DFT results

| Compound | Symmetry | Method | Result |
|---|---|---|---|
| AlB2-type CrB2 | P6/mmm | r²SCAN | elongation of the equilibrium shape 1; flatness of the equilibrium shape 1.1; mean surface energy of the equilibrium shape 2.176 J/m²; formation energy of a 5 nm particle -0.209 eV per atom; sphericity of the equilibrium shape 0.90 |
| Rb₂Bi₄Se₇ | #11 | r2SCAN+rVV10 | elongation of the equilibrium shape 1.14; flatness of the equilibrium shape 1.021; share of the equilibrium shape on its main form of face 18 %; mean surface energy of the equilibrium shape 0.38 J/m²; formation energy of a 5 nm particle -0.642 eV per atom; sphericity of the equilibrium shape 0.93 |